Q: What does HSE06 give for NpBr3 in No. 176?
A: The computed band gap is 3.3 eV.

Q: What does HSE06 give for HfPd9Ga2 in P4/mmm (remark: without LO-TO splitting)?
A: The highest-frequency Γ mode without LO–TO splitting is 212 cm^-1.

Task: estimate the PET-MAD-S 1.6 (machine-learned potential) result for Sc5AsTe4 in Immm.
Answer: volume per atom 24 Å^3/atom

Q: What does r2SCAN give for Hf2V2SiGe in Cmcm?
A: The a is 5.206 Å, the lattice parameter b is 14.27 Å, the c-axis length is 5.206 Å, the density ρ is 9.609 g/cc and the average nearest-neighbor distance is 2.620 Å.

Q: What does r2SCAN give for ZrMnO4 in No. 14 (P = 6 GPa) (remark: doubtful)?
A: The computed minimum direct energy gap is 1.460 eV.

Q: What does PET-OMat-S (machine-learned potential) give for PdAg2Cu3Sn6 in No. 156?
A: The lowest zone-center optical phonon frequency (negative if imaginary) is 34.50 cm^-1.

Task: estimate the PBEsol result for Ni3Ga in I4/mmm.
Answer: volume per atom 11 Å^3/atom

Task: estimate the PBEsol result for Zr2Co3NiSi4 in No. 21.
Answer: lowest zone-center optical phonon frequency (negative if imaginary) 132.1 cm^-1